r²SCAN+rVV10 shifted to the HSE06 gap gives HoYNBr3 (C2/m, monoclinic) (remark: 4f levels left out) an onset of direct absorption at 1 per μm of 3.36 eV, a computed onset above band gap of 0.52 eV, an onset of direct absorption at 10 per μm of 4.87 eV, a direct absorption at 589 nm of 0.00 per μm and an efficiency of an ideal solar cell 0.5 μm thick by direct absorption of 1.3 %. r2SCAN predicts that Pt2InSn (P-6m2, hexagonal) has a states at Fermi level with spin-orbit coupling of 0.36 per eV per atom.